Computed values

[r²SCAN on HSE06 geometries] zinc-blende GaAs (F-43m), vacancy of Ga, charge 0, spin 3/2, about C3v symmetry, nucleus: As with 3 Ga at 2.45 to 2.46 Å, 3.85 Å from the atom with the most spin, mean of 3 alike (remark: the isotropic part lacks core polarization; in a test radical the isotropic part was over 25% off the all-electron value): isotropic part of the ⁷⁵As hyperfine interaction = 125 MHz, ⁷⁵As anisotropic HFCC (A∥ − A_iso)/2 = 38.3 MHz